DFT results

* amorphous In2O3 (a-In2O3), In atom (bonded to 6 O; 3.75 Å from the defect) at interstitial H (charge -1; as H on metal; nearest metals In at 1.9 Å, In at 2.7 Å, In at 2.9 Å, In at 3.1 Å and In at 3.2 Å): r²SCAN (remark: not checked against measurements; a learned potential made the glass; usually not the lowest form at this charge; without the cell's charged background, about 0.2 eV higher per unit of positive charge; with the core hole its sign may differ) initial-state chemical shift of the In 1s binding energy from its mean in the defect-free film -0.04 eV, change in the atom's initial-state In 1s binding energy on introducing the defect -0.01 eV
* a-InGaZnO (In:Ga:Zn = 2:3:1), In atom (bonded to 5 O; to 6 O without the defect; 2.54 Å from the defect) at an O vacancy (charge +2; the missing O was bonded to 3 In and 1 Ga; nearest metals In at 2.4 Å, In at 2.4 Å, In at 2.5 Å, Ga at 2.6 Å and Ga at 2.6 Å): r²SCAN (remark: not checked against measurements; a learned potential made the glass; includes a lasting rearrangement of the glass; without the cell's charged background, about 0.2 eV higher per unit of positive charge; with the core hole its sign may differ) initial-state chemical shift of the In 1s binding energy from its mean in the defect-free film 0.43 eV, change in the atom's initial-state In 1s binding energy on introducing the defect 0.34 eV